Computed values

r²SCAN predicts that a neutral Se vacancy in CrSe2 in P63/mmc (under +1% of biaxial strain in the (0001) plane, 24-atom cell, Se-rich) (remark: doubtful: it includes the strain energy of another functional's geometry) has a defect formation enthalpy ΔH_f of 0.16 eV. r²SCAN predicts that a neutral silicon vacancy defect (Vac_Si) in hafnon (hafnium silicate) (36-atom supercell, referenced to the pure elements) has a defect formation enthalpy ΔH_f of 15.96 eV. r²SCAN gives neutral interstitial gallium (Ga_i) in Al5GaNP2As3 in #8 (36-atom supercell, referenced to the pure elements) a defect formation enthalpy ΔH_f of 1.57 eV. PET-OMat-S (machine-learned potential) predicts that a neutral aluminum vacancy defect (Vac_Al) (site 1 of 5) in Co2PtCu2Al5 in #99 (40-atom supercell, referenced to the pure elements) has a defect formation enthalpy ΔH_f of 2.01 eV. LDA gives a neutral tin vacancy defect (Vac_Sn) (next to 2 Ge, 1 Si and 1 Sn) in SnGeSi in #6 (24-atom supercell, referenced to the pure elements) (remark: doubtful: it includes the strain energy of another functional's geometry) a defect formation enthalpy ΔH_f of 2.84 eV. SevenNet-l3i5 (machine-learned potential) predicts that a neutral N-on-Al antisite in Ti2AlN in P63/mmc (32-atom cell, from the pure elements) has a defect formation enthalpy ΔH_f of 1.83 eV. PBEsol gives a neutral Pd vacancy (site 1 of 2) in PdSeS in P21/c (24-atom cell, from the pure elements) a defect formation enthalpy ΔH_f of 1.63 eV. r2SCAN+rVV10 predicts that a neutral scandium vacancy defect (Vac_Sc) (site 2 of 3) in Sc3InGa2N6 in #8 (24-atom supercell, referenced to the pure elements) has a defect formation enthalpy ΔH_f of 9.31 eV. PBEsol predicts that a neutral Cs vacancy in Cs2HfCl6 in Fm-3m (36-atom cell, from the pure elements) has a defect formation enthalpy ΔH_f of 5.63 eV. MACE-MPA-0 (machine-learned potential) gives a neutral Fe vacancy in LaFe4P12 in Im-3 (34-atom cell, from the pure elements) a defect formation enthalpy ΔH_f of 3.90 eV. r2SCAN+rVV10 predicts that a neutral silicon vacancy defect (Vac_Si) in PtSiS in #198 (24-atom supercell, referenced to the pure elements) (remark: doubtful: it includes the strain energy of another functional's geometry) has a defect formation enthalpy ΔH_f of 4.35 eV. r²SCAN predicts that a neutral N vacancy in InN in F-43m (32-atom cell, N-rich) (remark: doubtful) has a defect formation enthalpy ΔH_f of 1.76 eV. PBEsol gives a neutral gallium vacancy defect (Vac_Ga) in ordered GaSb0.25As0.75 in #215 (32-atom supercell, referenced to the pure elements) (remark: doubtful: it includes the strain energy of another functional's geometry) a defect formation enthalpy ΔH_f of 2.87 eV. PBEsol predicts that a neutral In-on-Ga antisite in InGaNAs in P3m1 (36-atom cell, from the pure elements) has a defect formation enthalpy ΔH_f of -0.23 eV. PET-OMat-S (machine-learned potential) predicts that a neutral Ga vacancy in D019 Ti3Ga in P63/mmc (24-atom cell, Ti-rich) has a defect formation enthalpy ΔH_f of 2.14 eV. SevenNet-0 (machine-learned potential) gives neutral antisite niobium on the strontium sublattice (Nb_Sr) in Sr2RuNbO6 in #87 (30-atom supercell, referenced to the pure elements) a defect formation enthalpy ΔH_f of 3.26 eV. PBEsol gives neutral lithium at an interstitial site (Li_i) in LaYCl6 in #174 (24-atom supercell, referenced to the pure elements) a defect formation enthalpy ΔH_f of -0.02 eV. PBE+D3(BJ) predicts that neutral interstitial fluorine (F_i) in Li4NF in #88 (24-atom supercell, referenced to the pure elements) (remark: doubtful: it includes the strain energy of another functional's geometry) has a defect formation enthalpy ΔH_f of -3.45 eV. PBEsol predicts that a neutral aluminum vacancy defect (Vac_Al) (site 1 of 2) in ScAl2InO6 in #146 (40-atom supercell, referenced to the pure elements) has a defect formation enthalpy ΔH_f of 12.53 eV. PET-OMAD-S (machine-learned potential) predicts that a neutral La vacancy in La2BiO2 in I4/mmm (25-atom cell, from the pure elements) has a defect formation enthalpy ΔH_f of 6.54 eV. r2SCAN+D3(BJ) predicts that a neutral gallium vacancy defect (Vac_Ga) (site 1 of 8) in ordered GaSe0.75S0.25 in #156 (48-atom supercell, referenced to the pure elements) has a defect formation enthalpy ΔH_f of 2.67 eV. PBEsol predicts that neutral oxygen at an interstitial site (O_i) in Al2B4PN5 in #21 (24-atom supercell, referenced to the pure elements) has a defect formation enthalpy ΔH_f of 0.52 eV. PBE+D3(BJ) gives a neutral Se-on-S antisite (next to 1 Hf and 2 Sn) in HfSnS2Se2 in Pm (24-atom cell, from the pure elements) a defect formation enthalpy ΔH_f of 0.32 eV. PBE predicts that a neutral Lu interstitial in LuScSi2O7 in C2 (33-atom cell, from the pure elements) (remark: doubtful: it includes the strain energy of another functional's geometry) has a defect formation enthalpy ΔH_f of 4.02 eV. PBE+D3 predicts that neutral antisite sulfur on the selenium sublattice (S_Se) (site 1 of 2) in GeSSe in #156 (24-atom supercell, referenced to the pure elements) has a defect formation enthalpy ΔH_f of -0.29 eV. r²SCAN predicts that neutral antisite indium on the aluminum sublattice (In_Al) (site 1 of 2) in InAlAsBi in #6 (32-atom supercell, referenced to the pure elements) has a defect formation enthalpy ΔH_f of 0.10 eV. PET-OMAD-S (machine-learned potential) gives a neutral Nb-on-Pd antisite (site 2 of 2) in D022 NbPd3 in I4/mmm (36-atom cell, Nb-rich) a defect formation enthalpy ΔH_f of 0.61 eV. MACE-MPA-0 (machine-learned potential) predicts that neutral antisite nickel on the cobalt sublattice (Ni_Co) in RuCoNiAl in #216 (32-atom supercell, referenced to the pure elements) has a defect formation enthalpy ΔH_f of -0.28 eV. MACE-MPA-0 (machine-learned potential) gives a neutral titanium vacancy defect (Vac_Ti) (site 2 of 2) in ordered Zr0.5Ti0.5N in #12 (24-atom supercell, referenced to the pure elements) a defect formation enthalpy ΔH_f of 2.98 eV. r²SCAN gives a neutral Ga vacancy (site 3 of 3) in InGa3AlAs5 in Cm (30-atom cell, from the pure elements) (remark: doubtful: it includes the strain energy of another functional's geometry) a defect formation enthalpy ΔH_f of 3.94 eV. PBEsol predicts that neutral interstitial silicon (Si_i) in Hf2IrPtSi2 in #26 (24-atom supercell, referenced to the pure elements) has a defect formation enthalpy ΔH_f of 4.08 eV. MACE-MPA-0 (machine-learned potential) predicts that a neutral gallium vacancy defect (Vac_Ga) (3-fold site) in Ga2CS in #160 (28-atom supercell, referenced to the pure elements) has a defect formation enthalpy ΔH_f of 3.19 eV.